Calculated properties

We ran r2SCAN+rVV10 on a shorted capacitor of wurtzite Al0.67Sc0.33N (0001) on Pt(111) and under W-ended WN(0001) (8 cation planes thick, ordered alloy with zigzag chains of the rarer cation, fcc Pt and NiAs-type WN strained to fit the film, abrupt single-domain model, polarized toward the top interface, at the interface that the polarization points away from) (remark: not checked against measurements) and found that its surface density of contacts between the film's N and the electrode's Pt is 10.9 per nm², its shortest N(film)–Pt(electrode) distance is 2.09 Å, its average length of interfacial contacts between N atoms of the film and Pt atoms of the electrode is 2.12 Å, its surface density of contacts between the film's Sc and the electrode's Pt is 14.5 per nm², its shortest Sc(film)–Pt(electrode) distance is 2.66 Å and its average length of interfacial contacts between Sc atoms of the film and Pt atoms of the electrode is 3.31 Å.